| Formula | Case | Method | Remark | ¹⁷O quadrupolar coupling constant C_Q [MHz] |
|---|---|---|---|---|
| low-density amorphous InGaZnO4 (5.53 g/cm³) | O atom (bonded to 1 In, 1 Ga and 2 Zn; to 1 In, 1 Ga and 1 Zn without the defect; 2.24 Å from the defect) at an O vacancy holding one H (charge +1; as H on metal; the missing O was bonded to 1 Ga and 2 Zn; nearest metals Ga at 1.7 Å, Zn at 1.8 Å, Zn at 2.4 Å, Zn at 3.3 Å and Zn at 3.4 Å) | HSE06 on r2SCAN geometries | such values missed their lab check; a learned potential made the glass | -2.49 |